Simulation summary

We ran r²SCAN on a Ga atom (bonded to 4 O; 3.99 Å from the defect) at interstitial H (charge -1; as a hydroxyl; nearest metals In at 2.5 Å, In at 2.7 Å, Zn at 2.7 Å, In at 2.7 Å and In at 2.9 Å) in low-density amorphous InGaZnO4 (5.53 g/cm³) (remark: not checked against measurements; a learned potential made the glass; metals trap two of the electrons, and in HSE06 such forms are almost never as stable as charge +1; includes a lasting rearrangement of the glass; without the cell's charged background, about 0.2 eV higher per unit of positive charge; with the core hole its sign may differ) and found that its initial-state chemical shift of the Ga 1s binding energy from its mean in the defect-free film is 0.28 eV and its initial-state Ga 1s core-level binding energy shift relative to the same atom in the defect-free structure is 0.01 eV.

We ran r²SCAN on a Ga atom (with a share of the trapped electrons; neighbours O at 1.88, 1.88 and 1.94 Å; nearest metal In at 2.84 Å; 1.5 Å from the defect) at an O vacancy (charge 0; the missing O was bonded to 2 In and 1 Ga; nearest metals Ga at 1.5 Å, In at 1.8 Å, In at 2.5 Å, Ga at 3.4 Å and Zn at 3.5 Å) in amorphous 3:1:2 indium-gallium-zinc oxide (remark: not checked against measurements; a learned potential made the glass; with the core hole its sign may differ) and found that its initial-state chemical shift of the Ga 1s binding energy from its mean in the defect-free film is 0.44 eV and its initial-state Ga 1s core-level binding energy shift relative to the same atom in the defect-free structure is 0.36 eV.

When a Ga atom (with a share of the trapped electrons; neighbours O at 1.82, 1.85 and 1.89 Å; nearest metal In at 2.89 Å; 1.63 Å from the defect) at an O vacancy (charge 0; the missing O was bonded to 2 In and 1 Ga; nearest metals Ga at 1.6 Å, In at 1.7 Å, In at 2.2 Å, Zn at 3.8 Å and In at 3.9 Å) in amorphous 2:1:1 indium-gallium-zinc oxide is calculated with r²SCAN (remark: not checked against measurements; a learned potential made the glass; with the core hole its sign may differ), the initial-state chemical shift of the Ga 1s binding energy from its mean in the defect-free film is 0.43 eV and the initial-state Ga 1s core-level binding energy shift relative to the same atom in the defect-free structure is 0.59 eV.

When a Ga atom (bonded to 5 O; 3.97 Å from the defect) at an O vacancy holding two H (charge 0; as two H on metals; the missing O was bonded to 4 Ga; nearest metals Ga at 1.8 Å, Ga at 2.1 Å, Ga at 2.2 Å, Ga at 2.3 Å and Ga at 3.2 Å) in amorphous Ga2O3 (a-Ga2O3) is calculated with r²SCAN (remark: not checked against measurements; a learned potential made the glass; with the core hole its sign may differ), the initial-state chemical shift of the Ga 1s binding energy from its mean in the defect-free film is -0.07 eV and the initial-state Ga 1s core-level binding energy shift relative to the same atom in the defect-free structure is 0.14 eV.

When a Ga atom (bonded to 4 O; 3.56 Å from the defect) at interstitial H (charge -1; as H on metal; nearest metals Zn at 1.6 Å, Ga at 2.6 Å, Ga at 2.7 Å, Ga at 3.1 Å and Ga at 3.1 Å) in amorphous In-Ga-Zn oxide (In:Ga:Zn = 2:3:1) is calculated with r²SCAN (remark: not checked against measurements; a learned potential made the glass; usually not the lowest form at this charge; without the cell's charged background, about 0.2 eV higher per unit of positive charge; with the core hole its sign may differ), the initial-state chemical shift of the Ga 1s binding energy from its mean in the defect-free film is 0.11 eV and the initial-state Ga 1s core-level binding energy shift relative to the same atom in the defect-free structure is -0.07 eV.

When a Ga atom (bonded to 4 O; 3.46 Å from the defect) at interstitial H (charge -1; as H on metal; nearest metals Zn at 1.8 Å, In at 1.9 Å, Zn at 2.8 Å, Ga at 3.0 Å and Zn at 3.2 Å) in amorphous 1:2:1 indium-gallium-zinc oxide is calculated with r²SCAN (remark: not checked against measurements; a learned potential made the glass; usually not the lowest form at this charge; includes a lasting rearrangement of the glass; without the cell's charged background, about 0.2 eV higher per unit of positive charge; with the core hole its sign may differ), the initial-state chemical shift of the Ga 1s binding energy from its mean in the defect-free film is -0.05 eV and the initial-state Ga 1s core-level binding energy shift relative to the same atom in the defect-free structure is -0.23 eV.

We ran r²SCAN on a Ga atom (bonded to 4 O; 3.55 Å from the defect) at an O vacancy holding one H (charge +1; as H on metal; the missing O was bonded to 1 In, 1 Ga and 2 Zn; nearest metals In at 2.0 Å, Zn at 2.3 Å, Zn at 2.4 Å, Ga at 2.7 Å and Zn at 3.5 Å) in amorphous 1:1:2 indium-gallium-zinc oxide (remark: not checked against measurements; a learned potential made the glass; includes a lasting rearrangement of the glass; without the cell's charged background, about 0.2 eV higher per unit of positive charge; with the core hole its sign may differ) and found that its initial-state chemical shift of the Ga 1s binding energy from its mean in the defect-free film is -0.36 eV and its initial-state Ga 1s core-level binding energy shift relative to the same atom in the defect-free structure is -0.06 eV.

We ran r²SCAN on a Ga atom (bonded to 4 O; 3.97 Å from the defect) at an O vacancy (charge +2; the missing O was bonded to 2 In and 2 Ga; nearest metals In at 2.1 Å, Ga at 2.4 Å, Ga at 2.5 Å, In at 2.5 Å and Ga at 3.6 Å) in amorphous InGaO_x (In/Ga = 1/2) (remark: not checked against measurements; a learned potential made the glass; without the cell's charged background, about 0.2 eV higher per unit of positive charge; with the core hole its sign may differ) and found that its initial-state chemical shift of the Ga 1s binding energy from its mean in the defect-free film is 0.01 eV and its initial-state Ga 1s core-level binding energy shift relative to the same atom in the defect-free structure is 0.14 eV.

When a Ga atom (bonded to 4 O; 3.94 Å from the defect) at interstitial H (charge +1; as a hydroxyl; nearest metals Ga at 2.5 Å, Ga at 2.6 Å, In at 2.9 Å, In at 3.3 Å and Zn at 3.5 Å) in amorphous 1:3:2 indium-gallium-zinc oxide is calculated with r²SCAN (remark: not checked against measurements; a learned potential made the glass; without the cell's charged background, about 0.2 eV higher per unit of positive charge; with the core hole its sign may differ), the initial-state chemical shift of the Ga 1s binding energy from its mean in the defect-free film is -0.49 eV and the initial-state Ga 1s core-level binding energy shift relative to the same atom in the defect-free structure is -0.09 eV.

When a Ga atom (bonded to 4 O; 2.98 Å from the defect) at interstitial H (charge +1; as a hydroxyl; nearest metals Ga at 2.4 Å, Zn at 2.5 Å, Ga at 2.7 Å, Ga at 2.8 Å and Zn at 2.8 Å) in amorphous GaZnO_x (Ga/Zn = 2/1) is calculated with r²SCAN (remark: not checked against measurements; a learned potential made the glass; without the cell's charged background, about 0.2 eV higher per unit of positive charge; with the core hole its sign may differ), the initial-state chemical shift of the Ga 1s binding energy from its mean in the defect-free film is 0.13 eV and the initial-state Ga 1s core-level binding energy shift relative to the same atom in the defect-free structure is 0.20 eV.

When a Ga atom (bonded to 4 O and 1 H; to 5 O without the defect; 2.03 Å from the defect) at an O vacancy holding two H (charge +2; as one H on metal and a hydroxyl; the missing O was bonded to 1 In and 3 Ga; nearest metals Ga at 1.9 Å, Ga at 2.2 Å, Ga at 2.3 Å, In at 2.5 Å and Ga at 3.6 Å) in amorphous InGaO_x (In/Ga = 1/5) is calculated with r²SCAN (remark: not checked against measurements; a learned potential made the glass; without the cell's charged background, about 0.2 eV higher per unit of positive charge; with the core hole its sign may differ), the initial-state chemical shift of the Ga 1s binding energy from its mean in the defect-free film is 0.57 eV and the initial-state Ga 1s core-level binding energy shift relative to the same atom in the defect-free structure is 0.43 eV.

We ran r²SCAN on a Ga atom (neighbours O at 1.86, 1.87, 1.94 and 1.96 Å; H at 1.67 Å; nearest metal Ga at 3.07 Å; 1.67 Å from the defect) at interstitial H (charge -1; as H on metal; nearest metals Ga at 1.7 Å, In at 1.8 Å, Zn at 2.7 Å, In at 3.2 Å and In at 3.3 Å) in amorphous 3:1:1 indium-gallium-zinc oxide (remark: not checked against measurements; a learned potential made the glass; usually not the lowest form at this charge; without the cell's charged background, about 0.2 eV higher per unit of positive charge; with the core hole its sign may differ) and found that its initial-state chemical shift of the Ga 1s binding energy from its mean in the defect-free film is -0.14 eV and its initial-state Ga 1s core-level binding energy shift relative to the same atom in the defect-free structure is -0.27 eV.

We ran r²SCAN on a Ga atom (bonded to 4 O; 3.68 Å from the defect) at an O vacancy (charge +2; the missing O was bonded to 1 Ga and 2 Zn; nearest metals Ga at 1.8 Å, Zn at 2.1 Å, Zn at 2.2 Å, Ga at 3.2 Å and Zn at 3.5 Å) in amorphous GaZnO_x (Ga/Zn = 1/1) (remark: not checked against measurements; a learned potential made the glass; without the cell's charged background, about 0.2 eV higher per unit of positive charge; with the core hole its sign may differ) and found that its initial-state chemical shift of the Ga 1s binding energy from its mean in the defect-free film is -0.39 eV and its initial-state Ga 1s core-level binding energy shift relative to the same atom in the defect-free structure is -0.29 eV.

We ran r²SCAN on a Ga atom (bonded to 5 O; 3.82 Å from the defect) at an O vacancy holding one H (charge +1; as H on metal; the missing O was bonded to 3 Ga; nearest metals Ga at 1.7 Å, Ga at 1.8 Å, Ga at 2.2 Å, Ga at 3.5 Å and Ga at 3.5 Å) in amorphous GaZnO_x (Ga/Zn = 5/1) (remark: not checked against measurements; a learned potential made the glass; without the cell's charged background, about 0.2 eV higher per unit of positive charge; with the core hole its sign may differ) and found that its initial-state chemical shift of the Ga 1s binding energy from its mean in the defect-free film is 0.58 eV and its initial-state Ga 1s core-level binding energy shift relative to the same atom in the defect-free structure is 0.40 eV.

When a Ga atom (neighbours O at 1.82, 1.87, 2.06 and 2.34 Å; H at 1.55 Å; nearest metal Ga at 2.87 Å; 1.55 Å from the defect) at an O vacancy holding two H (charge 0; as two H on metals; the missing O was bonded to 1 In and 2 Ga; nearest metals Ga at 1.9 Å, Ga at 2.0 Å, In at 2.3 Å, In at 3.2 Å and Ga at 3.2 Å) in amorphous In-Ga oxide (In:Ga = 3:1) is calculated with r²SCAN (remark: not checked against measurements; a learned potential made the glass; with the core hole its sign may differ), the initial-state chemical shift of the Ga 1s binding energy from its mean in the defect-free film is 0.15 eV and the initial-state Ga 1s core-level binding energy shift relative to the same atom in the defect-free structure is -0.18 eV.

We ran r²SCAN on a Ga atom (bonded to 4 O; 3.95 Å from the defect) at an O vacancy (charge +2; the missing O was bonded to 1 Ga and 3 Zn; nearest metals Zn at 2.1 Å, Ga at 2.3 Å, Zn at 2.5 Å, Zn at 2.6 Å and Zn at 3.1 Å) in amorphous 1:3:6 indium-gallium-zinc oxide (remark: not checked against measurements; a learned potential made the glass; includes a lasting rearrangement of the glass; without the cell's charged background, about 0.2 eV higher per unit of positive charge; with the core hole its sign may differ) and found that its initial-state chemical shift of the Ga 1s binding energy from its mean in the defect-free film is -0.15 eV and its initial-state Ga 1s core-level binding energy shift relative to the same atom in the defect-free structure is -0.04 eV.